{"compound": "adsorbate-free Cu (110) facet", "system": "surface Cu atom (bonded to 7 Cu, and to C and Al of the adsorbate; 0.1 Å above the adsorbate-free surface's top heavy atom; one of 2 alike) beside the adsorbed product of the step AlMe3 → AlMe2* + Me*, 0.93 nm⁻² coverage", "method": "PBEsol ΔSCF on r2SCAN+rVV10 geometries", "remark": "its lab check passed, but had no case like this; the product may have lower forms", "Cu 2p3/2 binding energy (referenced to the Fermi level, calibrated to one measured line) [eV]": 932.75, "E_B(Cu 2p3/2) − E_B(substrate Cu 2p3/2) [eV]": -0.06}